Crystal & Symmetry & Theory & Result \\
\hline
MnZn$_{2}$ intermetallic & P$\bar{6}$2m & DFT-r2SCAN & ħω_p 3.91 eV; root-mean-square Fermi velocity 4.95 ×10⁵ m/s; product of resistivity and mean free path 17.8 ×10⁻¹⁶ Ω m²; minimum plasma energy ħω_p 3.72 eV; largest principal value of ω$_{p}$ 4.27 eV; ρ × λ (best axis) 15.1 ×10⁻¹⁶ Ω m² \\
Ti$_{6}$Pt$_{7}$Ga$_{16}$ intermetallic & Fm$\bar{3}$m & DFT-r2SCAN & 3d-projected local density of states at the Fermi level per eV per titanium atom 0.99; 5d-projected local density of states at the Fermi level per eV per platinum atom 0.16; 4s-projected local density of states at the Fermi level per eV per gallium atom 0.031; 4p-projected local density of states at the Fermi level per eV per gallium atom 0.14 \\
lanthanum copper selenide (LaCu$_{3}$Se$_{3}$) & R$\bar{3}$ & DFT-r2SCAN & formation energy from the elements -0.91 eV/atom \\
Sc$_{4}$SbSe$_{2}$ & Cmcm & DFT-r2SCAN & formation energy from the elements -1.37 eV/atom \\
TlIO$_{4}$ & I4$_{1}$/a & DFT-HSE06 & calculated smallest valence-to-conduction band separation at the same k-point 3.34 eV; calculated electronic band gap E$_{g}$ with SOC included 3.15 eV; calculated smallest direct gap including spin–orbit coupling (SOC) 3.31 eV \\
NbAuAl intermetallic & I4mm & DFT-r2SCAN & CIELAB lightness L* 77; colour parameter a* 5; CIELAB yellow-blue coordinate b* -4; C* (CIELAB color) 6 \\
sodium cadmium silicide (Na$_{6}$CdSi$_{2}$) & C2/m & r2SCAN shifted to the HSE06 gap & calculated absorption threshold measured from the band-gap energy 0.58 eV; photon energy at which the direct absorption coefficient reaches 10 μm⁻¹ 1.16 eV; direct contribution to the absorption coefficient at 589 nm 61 per μm; theoretical maximum power conversion efficiency of a 0.5 μm thick solar cell from direct absorption 0.6 % \\
nickel rhodium telluride (Ni$_{3}$RhTe$_{8}$) & C2/m & r2SCAN+rVV10 & mean atomic volume 23.1 A^3/atom \\
CrCoB3 & Cmcm & DFT-r2SCAN & net spin moment 0.00 Bohr magnetons per atom \\
calcium platinum oxide (Ca$_{2}$PtO$_{4}$) & Pbca & DFT-r2SCAN & formation energy from the elements -2.18 eV/atom \\
Sr$_{2}$MgPt$_{4}$Ga$_{3}$ intermetallic & P$\bar{4}$m2 & DFT-r2SCAN & ε$_{1}$ at 633 nm -8.7; imaginary part of the dielectric function at 633 nm 11 \\
scandium magnesium platinum silicide (Sc$_{3}$Mg$_{3}$PtSi$_{2}$) & P$\bar{6}$2m & DFT-r2SCAN & ħω_p 2.52 eV; root-mean-square Fermi velocity 4.13 ×10⁵ m/s; product of resistivity and mean free path 35.7 ×10⁻¹⁶ Ω m²; minimum plasma energy ħω_p 1.74 eV; largest principal value of ω$_{p}$ 3.61 eV; ρ × λ (best axis) 19.5 ×10⁻¹⁶ Ω m² \\
silver technetium chloride (AgTcCl$_{4}$) & P$\bar{1}$ & r2SCAN+rVV10 & formation energy from the elements -0.89 eV/atom \\
Y2Ti3Ge4 & P21/c & DFT-r2SCAN & 4d-projected local density of states at the Fermi level per eV per yttrium atom 0.56; 3d-projected local density of states at the Fermi level per eV per titanium atom 1.04; 4s-projected local density of states at the Fermi level per eV per germanium atom 0.008; 4p-projected local density of states at the Fermi level per eV per germanium atom 0.12 \\
K$_{3}$SbS$_{3}$ & P2$_{1}$3 & r2SCAN+rVV10 & elastic modulus c$_{11}$ 35.1 GPa; elastic modulus c$_{12}$ 11.6 GPa; elastic modulus c$_{44}$ 10.2 GPa \\
Ba3Ag4In4 & Immm & DFT-r2SCAN & bare conduction-electron plasma energy E$_{p}$ 3.88 eV; smallest principal Drude plasma energy ħω_p 3.09 eV; lowest volume plasmon energy E$_{p}$ 9.10 eV; LSPR quality factor −ε′/ε″ (λ = 633 nm) 1.3; solar-weighted absorptance of an optically thick sample 33 %; visible transmittance T$_{vis}$ at a film thickness of 10 nm 49 % \\